Simulation summary

Crystal	Space group	Case	Functional	Frequency of the lowest Γ-point optical mode (negative values denote imaginary frequencies) [cm^-1]
CsCl-type ruthenium aluminide	-	ε_[001] = +1.6%, uniaxial	revPBE	299.6
orthorhombic BaPbSn₂O₆	Amm2, orthorhombic	-1% biaxial strain parallel to (001)	PBEsol	-26.33
cubic Pt₂P	Fm-3m, cubic	-	PET-OMat-S (machine-learned potential)	117.9
orthorhombic GePbCSn	Pmm2, orthorhombic	-	PET-OMat-S (machine-learned potential)	56.29
ReSSe	P-6m2	-	PBE+D3(BJ)	29.74
Pb6Sn2Se3Te5	Amm2	-	GFN1-xTB (tight binding)	-55.22
tetragonal CaPd₂As₂	I4/mmm, tetragonal	-4.5% biaxial strain parallel to (001)	r2SCAN	48.59
trigonal Sn₃SeTe₂	P-3m1, trigonal	at p = 4 GPa	PBEsol	69.62